DFT results

Calculations on MoF6 adsorbed on a full inhibitor layer of acetic acid (bound by AcOH + OH* → C2H3O2* + H2O; 3.4 per nm²), less one molecule per cell, on a-SiO2 with an OH site density of 4.1 sites/nm² (1.45 nm² of surface per supercell) with r2SCAN+rVV10 (remark: not checked against measurements; one patch of a glass that a learned potential made; the slab has a lower form) yield a molecular adsorption energy (negative if bound) of -0.42 eV.
Calculations on methoxo(methyl)bis(methylcyclopentadienyl)hafnium adsorbed on a full inhibitor layer of acetylacetone (enol) (bound by Hacac + OH* → C5H7O2* + H2O; 3.3 per nm²) on a-HfO2 with an OH site density of 6.7 sites/nm² (1.19 nm² of surface per supercell) with ωB97M-V//r2SCAN+rVV10 (remark: not checked against measurements; one patch of a glass that a learned potential made) yield a molecular adsorption energy (negative if bound) of -0.86 eV.
Calculations on tetrakis(dimethylamido)hafnium adsorbed on a full inhibitor layer of trimethoxy(propyl)silane (bound by Si(nPr)(OMe)3 → SiC5H13O2* + CH2O* + ½ H2; 2.0 per nm²) on Mo(110) (clean surface) (1.54 nm² of surface per supercell) with optB88-vdW//r2SCAN+rVV10 (remark: not checked against measurements) yield a molecular adsorption energy (negative if bound) of -0.98 eV.
With optB88-vdW//r2SCAN+rVV10, we obtain for bis(cyclopentadienyl)dihydridomolybdenum adsorbed on a full inhibitor layer of butanethiol (bound by BuSH → C4H9S* + ½ H2; 5.6 per nm²) on clean TiN (100) facet (1.78 nm² of surface per supercell) (remark: not checked against measurements; the reference layer relaxed to a lower form) a molecular adsorption energy (negative if bound) of -0.53 eV.
With rev-vdW-DF2//r2SCAN+rVV10, we obtain for RuO4 adsorbed on a full inhibitor layer of butanethiol (bound by BuSH → C4H9S* + ½ H2; 6.1 per nm²) on Cu(111) (clean surface) (1.48 nm² of surface per supercell) (remark: not checked against measurements; the adsorbed precursor is ionized, so this holds only at about one per cell) a molecular adsorption energy (negative if bound) of -0.80 eV.
Calculations on MoO2Cl2 adsorbed on a full inhibitor layer of butyl(dimethylamino)dimethylsilane (bound by SiMe2(nBu)(NMe2) + H* → SiC6H15* + C2H7N; 2.7 per nm²), less one molecule per cell, on a-Al2O3 with an OH site density of 7.2 sites/nm² (1.11 nm² of surface per supercell) with r2SCAN+rVV10 (remark: not checked against measurements; includes a rearrangement of the surface; one patch of a glass that a learned potential made; the reference layer relaxed to a lower form; the slab has a lower form) yield a molecular adsorption energy (negative if bound) of -1.01 eV.
Calculations on H2 adsorbed on amorphous Ta2O5 with 4.7 OH per nm², carrying the product of O-H* + Ru(dmbd)(CO)3 → O-Ru(CO)3(dmbd·H)* (1.27 nm² of surface per supercell) with rev-vdW-DF2//r2SCAN+rVV10 (remark: not checked against measurements; one patch of a glass that a learned potential made; the precursor's own reaction is doubtful; the slab has a lower form) yield a molecular adsorption energy (negative if bound) of -0.11 eV.
Calculations on MoO2Cl2 adsorbed on a full inhibitor layer of (dimethylamino)trimethylsilane (bound by SiMe3(NMe2) → SiC3H9* + C2H6N*; 1.3 per nm²), less one molecule per cell, on pristine C54-TiSi2(001) (1.57 nm² of surface per supercell) with r2SCAN+rVV10 (remark: not checked against measurements; the slab has a lower form) yield a molecular adsorption energy (negative if bound) of -5.52 eV.
Calculations on tricarbonyl(trimethylenemethane)ruthenium adsorbed on a full inhibitor layer of acetic acid (bound by AcOH + OH* → C2H3O2* + H2O; 5.6 per nm²) on model native oxide of Cu: Cu2O(100), bridging OH coverage 5.6 per nm² (1.43 nm² of surface per supercell) with r2SCAN+rVV10 (remark: not checked against measurements) yield a molecular adsorption energy (negative if bound) of -0.47 eV.
Calculations on H2 adsorbed on β-Si3N4(0001) with 6.0 OH and 6.0 NH per nm², carrying the product of O-H* + MoF6 → O-MoF5* + HF (1.50 nm² of surface per supercell) with optB88-vdW//r2SCAN+rVV10 (remark: not checked against measurements; the slab has a lower form) yield a molecular adsorption energy (negative if bound) of -0.07 eV.
With rev-vdW-DF2//r2SCAN+rVV10, we obtain for 1-hexene adsorbed on W(110) (clean surface) (1.13 nm² of surface per supercell) (remark: this method missed its lab check on desorption) a molecular adsorption energy (negative if bound) of -2.09 eV.
Calculations on (1-ethyl-1,4-cyclohexadiene)(ethylbenzene)ruthenium adsorbed on a full inhibitor layer of acetylacetone (enol) (bound by Hacac → C5H7O2* + ½ H2; 2.5 per nm²) on Ru(0001) (clean surface) (1.57 nm² of surface per supercell) with r2SCAN+rVV10 (remark: not checked against measurements) yield a molecular adsorption energy (negative if bound) of -1.04 eV.